Computed values

V-substituted orthorhombic Pca2_1 HfO₂ (V on 12.5% of cation sites) compensated by vacancies on 3.12% of cation sites, zero stress, single Hf₂₇V₄O₆₄ SQS, homogeneous polarization switching via Pbcm, O ions crossing the cation planes | HSE06 on r²SCAN+rVV10 geometries (remark: not checked against measurements) | switching barrier 193.1 meV per formula unit
electron-induced gas-phase heterolysis of Zr(SiH₃)₄ to Zr(SiH₃)₃⁺ and SiH₃⁻ with rearrangement of the cation | B2GP-PLYP-D3(BJ)//ωB97X-D3(BJ) (remark: not checked against measurements) | thermochemical threshold energy at 0 K 6.70 eV
OH-terminated amorphous SiO₂ (4.1 OH nm⁻²), reaction [C2H3O2]* + Zr(NMe2)4 → NMe2* + [C2H3O2]Zr(NMe2)3 (Zr(NMe2)4 = tetrakis(dimethylamido)zirconium) at a full inhibitor layer of acetic acid (bound by AcOH + OH* → C2H3O2* + H2O; 3.4 per nm²), less one molecule per cell,, 10 Pa gas pressure, 1.45 nm² cell | transition-state theory on ωB97M-V//r²SCAN+rVV10 (remark: not checked against measurements; an unconfirmed saddle; one patch of a glass that a learned potential made; the slab has a lower form; with estimated vibrations) | log10 of the rate constant of the reaction from the adsorbed state in s⁻¹ (250 °C) 11.4
gas-phase ion-pair dissociation e⁻ + C₂H₅ → CH₃CH⁺ (rearranged) + H⁻ + e⁻, parent molecule: ethyl radical | CCSD(T)//ωB97X-D3(BJ) (remark: not checked against measurements) | thermochemical threshold energy at 0 K 11.24 eV
the reaction CCHCHCHCCC* → CCHCHCHC* + C2* on Al/Co-terminated CoAl(110) | harmonic transition-state theory on optB88-vdW//rev-vdW-DF2 (remark: the same calculation in rev-vdW-DF2 missed its lab check on barriers) | log10 of the forward rate constant in s⁻¹ (200 °C) 9.6 | log10 of the forward rate constant in s⁻¹ (300 °C) 10.2 | log10 of the forward rate constant in s⁻¹ (400 °C) 10.6
surface reaction Ti(NH₂)I₄(ads) → Ti(HI)(NH)I₃(ads) on TiN(100) with N/Ti termination | harmonic transition-state theory on optB88-vdW//rev-vdW-DF2 (remark: the same calculation in rev-vdW-DF2 missed its lab check on barriers; further bonds break past the saddle) | log10 of the forward rate constant in s⁻¹ (200 °C) 1.7 | log10 of the forward rate constant in s⁻¹ (300 °C) 3.6 | log10 of the forward rate constant in s⁻¹ (400 °C) 5.0 | log10 of the backward rate constant in s⁻¹ (300 °C) 10.3
gas-phase dissociative ionization e⁻ + RhCp(C2H4)2 → RhCp(C2H4) + C2H4⁺ + 2 e⁻ | B2GP-PLYP-D3(BJ)//ωB97X-D3(BJ) (remark: not checked against measurements) | thermochemical threshold energy at 0 K 12.15 eV
otherwise H-saturated Si(001)(2×1), reaction PH3(g) → PH2* + H* (dissociative adsorption; PH2 goes to the Si atom and H to the Ge atom) at the two atoms of one dimer (bare Si and bare Ge), in-plane supercell area 2.36 nm² | transition-state theory on ωB97M-V//r²SCAN+rVV10 (remark: r2SCAN+rVV10 missed its lab check on barriers) | log10 of the rate of crossing the barrier in s⁻¹ (from the gas at 1 Torr, per free site, 400 °C) 3.1 | log10 of the rate of crossing the barrier in s⁻¹ (from the gas at 1 Torr, per free site, 600 °C) 3.0 | log10 of the rate of crossing the barrier in s⁻¹ (from the gas at 1 Torr, per free site, 800 °C) 2.9 | log10 of the rate of crossing the barrier in s⁻¹ (from the gas at 1 Torr, per free site, 1000 °C) 2.9 | log10 of the rate constant of crossing the barrier in s⁻¹ (from the adsorbed state, 400 °C) 5.6 | log10 of the rate constant of crossing the barrier in s⁻¹ (from the adsorbed state, 600 °C) 7.2
aqueous conversion of [Ni(C7H4O3)(H2O)4] (octahedral, triplet, ligand bound by 1 carboxyl O and 1 phenolic O) to [Ni(C7H5O3)(OH)(H2O)4] (octahedral, triplet, ligand bound by 1 carboxyl O, protonated at phenolic O), balanced by liquid water; ligand, in any protonation state: salicylate | PBE0-D3(BJ)/SMD//B3LYP-D4 with no outer waters (remark: not checked against measurements) | standard Gibbs energy change at 25 °C 26.7 kJ/mol
gaseous Al(NMe2)2⁻, singlet, anion of: bis(dimethylamido)aluminium | ωB97X-D3(BJ) | zero-point energy 4.422 eV
Si(OH)₃-OSiH₃ cluster model of SiO₂ at the second transition state of H₂SO₄-mediated Si–O bond hydrolysis in water, 3 further explicit waters, etchant at 1 mol/L, its parts already together, associative path; at this point: H transfer | B3LYP-D4/C-PCM | Si-O distance (bond to the leaving group) 1.918 Å | magnitude of the imaginary frequency 410 cm-1
gas-phase reaction RuHI2 → RuI + HI | r²SCAN-D4//PBE0-D3(BJ) (remark: not checked against measurements; spin-orbit coupling is treated only roughly) | reaction enthalpy at 298 K 248.4 kJ/mol
amorphous indium gallium zinc oxide with an atomic ratio of In:Ga:Zn = 2:1:1, Zn atom (bonded to 4 O; 3.67 Å from the defect) at an O vacancy holding two H (charge 0; as two H on metals; the missing O was bonded to 1 In, 1 Ga and 1 Zn; nearest metals Zn at 1.5 Å, Ga at 2.0 Å, In at 2.2 Å, Ga at 2.8 Å and Zn at 3.7 Å) | LAK on r²SCAN geometries (remark: such values missed their lab check; a learned potential made the glass) | quadrupole coupling C_Q of ⁶⁷Zn 25.7 MHz
an isolated pair of neutral B and La atoms, lowest electronic state found, head-on collision, by centre-of-mass energy | scalar-relativistic CCSD(T) (remark: not checked against measurements) | distance of closest approach (at 1 eV) 1.636 Å | distance of closest approach (at 3 eV) 1.540 Å | distance of closest approach (at 10 eV) 1.352 Å | distance of closest approach (at 30 eV) 1.135 Å | distance of closest approach (at 100 eV) 0.870 Å | distance of closest approach (at 300 eV) 0.629 Å
amorphous In-Ga-Zn oxide (In:Ga:Zn = 4:1:1), 11 O atoms (those within 4 Å of the defect) at interstitial H (charge -1; as H on metal; nearest metals In at 1.8 Å, In at 2.1 Å, Zn at 2.2 Å, Zn at 2.8 Å and Ga at 3.0 Å) | r2SCAN (remark: not checked against measurements; a learned potential made the glass; the structure isn't a minimum in HSE06; usually not the lowest form at this charge; without the cell's charged background, about 0.2 eV higher per unit of positive charge) | mean initial-state O 1s binding-energy shift (relative to the same atoms without the defect) -0.07 eV
bare Ru(0001), one impact of a neutral 15 eV Ar atom, incident along the normal, aimed at a point 0.1 Å from the highest Ru atom, on a line that passes 0.10 Å from Ru at the top and 1.48 Å from Ru 2.0 Å below the top, slab at 0 K, at the moment of the greatest force on the projectile | r²SCAN molecular dynamics (remark: one trajectory, not a mean) | force on the projectile 44.9 eV/Å | distance from the projectile to the nearest Ru atom 1.61 Å | depth of the projectile (below the host's highest atom, negative above it) -1.53 Å | kinetic energy of the projectile 1.11 eV